DFT results

AuH4WNS4 [I-4] by LDA → directionally averaged hole effective mass (harmonic mean) 1.440 mₑ
trigonal ZnAl₂SnO₆ [P-3m1] by rev-vdW-DF2 → cell volume per atom 11.4 A^3/atom
cubic ZrFeRhGa [F-43m], P = 12 GPa by HSE → softest optical mode frequency at q = 0 (negative if unstable) 215.8 cm^-1
trigonal MgHgZnSe₃ [P3m1] by GGA-PBEsol → softest optical mode frequency at q = 0 (negative if unstable) 27.26 cm^-1
orthorhombic Ag₂GeTe₂Se [Cmc2₁] by MACE-MPA-0 (machine-learned potential) → formation energy -0.14 eV atom⁻¹
monoclinic C₂Cl₄S₂ [P2₁/c], P = 3 GPa by evGW0@PBEsol → calculated lowest direct bandgap 4.989 eV
tetragonal Na₂CuPS₄ [I-4] by HSEsol (remark: doubtful) → directionally averaged hole effective mass (harmonic mean) 4.445 mₑ
rhombohedral Sr₂CuZn [R3m], cell parameters taken from Sr₂PtZn by PET-OMat-S (machine-learned potential) → softest optical mode frequency at q = 0 (negative if unstable) 78.80 cm^-1
cubic ScAuZnAl [F-43m] by GGA-PBEsol → elastic stiffness constant C44 58.75 GPa, direction-averaged Drude plasma frequency 5.652 eV, product of resistivity and electron mean free path, averaged over directions 13.09 10⁻¹⁶ Ω m², Hill-averaged Poisson ratio 0.359, vL (polycrystal) 4.371 km s⁻¹, transverse sound velocity vt of the polycrystalline aggregate 2.052 km s⁻¹
Mg2Cd2Zn2Te5S [C2] by DD-r²SCANH → calculated electronic band gap 2.47 eV
BaMg2Ge2 [I4/mmm], on the lattice of BaMg2Au2 by HSE → calculated electronic band gap 0.00 eV
zinc-blende TiN by TPSS → near-Fermi-level density of states (DOS, window half-width ≈ 0.2 eV) 0.428 states/eV per atom, average electron speed at the Fermi level 5.102 10⁵ m/s, energy difference ΔE vs. the rock salt (B1) structure 387.0 meV/atom